Computed values

At the LAK on r2SCAN geometries level, an O atom (bonded to 1 In, 1 Ga and 1 Zn; 1.73 Å from the defect) at interstitial H (charge +1; as a hydroxyl; nearest metals Ga at 2.3 Å, In at 2.6 Å, Ga at 2.6 Å, Zn at 2.7 Å and Ga at 2.9 Å) in InGaZnO$_4$ in the amorphous phase (remark: such values missed their lab check; a learned potential made the glass; the sign means little, as η is near 1) shows a quadrupole coupling C_Q of ¹⁷O of -3.71 MHz.